Calculated properties

PBEsol at r2SCAN's lattice run on rutile SnO2 [P42/mnm], C on O's site, charge +2, C1 symmetry, local vibrational mode: the highest of 3, mainly a stretch of O-C (remark: its lab check passed, but had no case like this) finished: harmonic wavenumber = 1376 cm-1
rev-vdW-DF2 run on (101)-oriented alpha-cristobalite SiO2 with 4.9 Q3 Si-OH surface sites per nm², band of the torsion of OH bonded to Hf (one mode per cell) at the reacting site before the step Hf-O-H* + HfCl4 → Hf-O-HfCl3* + HCl (earlier: HfCl4 binds at O-H and loses Cl as HCl, then H2O replaces the grafted group's Cl with OH, releasing HCl (three times)), 1.6 nm² per periodic cell (remark: such values missed their lab check in r2SCAN+rVV10; less sure, as it couples to atoms that were held) finished: harmonic wavenumber = 419 cm-1
HSE06 at r2SCAN's lattice run on 4H-SiC [P63mc], C on Si's site next to interstitial C, 4H polytype, charge +1, Cs symmetry, local vibrational mode: the highest of 7, shared by the defect's C and C finished: harmonic wavenumber = 1443 cm-1
RPBE at r2SCAN's lattice run on θ-Al2O3 [C2/m, monoclinic], defect pair of interstitial H and interstitial H, charge 0, Cs symmetry, local vibrational mode: the 3rd highest of 5, a rattling of H2 mixed with its rotation, which is far from harmonic finished: harmonic wavenumber = 1106 cm-1
PBEsol run on otherwise H-covered Si(001)-2×1, band of the antisymmetric B-Cl stretch of Cl bonded to B (one mode per cell) at the reacting site after the step BCl3(g) → BCl2* + Cl* (at the two atoms of one dimer (bare Si and bare Si)), 2.4 nm² cell (remark: the product may have lower forms) finished: harmonic wavenumber = 893 cm-1
ωB97X-D3(BJ) run on gaseous RuO(OH)⁺, singlet, cation of: hydroxooxoruthenium finished: harmonic wavenumber (mode 1 of 6 in ascending order) = 123 cm-1, harmonic wavenumber (mode 2 of 6 in ascending order) = 610 cm-1, harmonic wavenumber (mode 3 of 6 in ascending order) = 643 cm-1, harmonic wavenumber (mode 4 of 6 in ascending order) = 860 cm-1, harmonic wavenumber (mode 5 of 6 in ascending order) = 1218 cm-1, harmonic wavenumber (mode 6 of 6 in ascending order) = 3810 cm-1
r2SCAN run on beta-Si3N4 [P6_3/m, hexagonal], N antisite on the Si site, charge +2, Cs symmetry, local vibrational mode: the 2nd highest of 4 (remark: may lie within the host's longitudinal optical band) finished: harmonic wavenumber = 1148 cm-1
r2SCAN+rVV10 run on HfO2(-111) (monoclinic, hydroxylated, terminal OH 2.3/nm², bridging OH 2.3/nm²), loss peak (mostly the O-H stretch of OH bonded to Hf) in the infrared difference spectrum (after less before, reacting groups only, field normal to the surface, 20 cm-1 line width) of the step O-H* + WF6 → O-WF5* + HF, 1.3 nm² per periodic cell (remark: such values missed their lab check in r2SCAN+rVV10; the product may have lower forms) finished: harmonic wavenumber = 3809 cm-1
HSE06 at r2SCAN's lattice run on InGaZnO4 [P2/m, monoclinic], defect pair of the O self-interstitial and an Al-on-Ga substitution, Ga and Zn ordered in rows, charge +1, C1 but nearly Cs symmetry, local vibrational mode: the 3rd highest of 3 (remark: its lab check passed, but had no case like this; may lie within the host's longitudinal optical band) finished: harmonic wavenumber = 707 cm-1
RPBE at r2SCAN's lattice run on wurtzite GaN [P63mc], As on N's site next to interstitial H, charge -1, Cs symmetry, local vibrational mode: the highest of 3, mainly a stretch of Ga-H finished: harmonic wavenumber = 1802 cm-1
ωB97X-D3(BJ) run on gaseous BOCl2⁻, singlet, anion of: dichlorooxoboron finished: harmonic wavenumber (mode 1 of 6 in ascending order) = 250 cm-1, harmonic wavenumber (mode 2 of 6 in ascending order) = 350 cm-1, harmonic wavenumber (mode 3 of 6 in ascending order) = 486 cm-1, harmonic wavenumber (mode 4 of 6 in ascending order) = 528 cm-1, harmonic wavenumber (mode 5 of 6 in ascending order) = 657 cm-1, harmonic wavenumber (mode 6 of 6 in ascending order) = 1684 cm-1
r2SCAN run on ordered Hf0.5Zr0.5O2 [Pc, monoclinic], defect pair of a Ta-on-Hf substitution and a C-on-O substitution, polar orthorhombic phase, Hf and Zr in alternate (001) planes, charge -1, at a 4-fold site of O, C1 symmetry, local vibrational mode: the only one, mainly a stretch of Ta-C (remark: its lab check passed, but had no case like this) finished: harmonic wavenumber = 923 cm-1, harmonic wavenumber (¹³C in place of ¹²C at the defect's C) = 892 cm-1
RPBE run on diamond-cubic Ge [Fd-3m], interstitial H, at the measured lattice, charge -1, C3v symmetry, local vibrational mode: the highest of 2, mainly a stretch of Ge-H (remark: the cell may be too small) finished: harmonic wavenumber (64-site cell, one k-point) = 1353 cm-1
ωB97X-D3(BJ) run on gaseous AlHBr2⁻, doublet, anion of: dibromohydridoaluminium finished: harmonic wavenumber (mode 1 of 6 in ascending order) = 88 cm-1, harmonic wavenumber (mode 2 of 6 in ascending order) = 312 cm-1, harmonic wavenumber (mode 3 of 6 in ascending order) = 344 cm-1, harmonic wavenumber (mode 4 of 6 in ascending order) = 540 cm-1, harmonic wavenumber (mode 5 of 6 in ascending order) = 579 cm-1, harmonic wavenumber (mode 6 of 6 in ascending order) = 1763 cm-1
ωB97X-D3(BJ) run on gaseous HfOF, name: fluorooxohafnium finished: harmonic wavenumber (mode 1 of 3 in ascending order) = 210 cm-1, harmonic wavenumber (mode 2 of 3 in ascending order) = 624 cm-1, harmonic wavenumber (mode 3 of 3 in ascending order) = 970 cm-1
r2SCAN run on cubic Y2O3, defect pair of an Y vacancy and a Si-on-Y substitution, charge -2, C1 symmetry, local vibrational mode: the 4th highest of 4, mainly a stretch of O-Si (remark: its lab check passed, but had no case like this) finished: harmonic wavenumber = 743 cm-1, harmonic wavenumber (³⁰Si in place of ²⁸Si at the defect's Si) = 739 cm-1, harmonic wavenumber (¹⁸O in place of ¹⁶O at an O 1.69 Å from the defect's Si) = 722 cm-1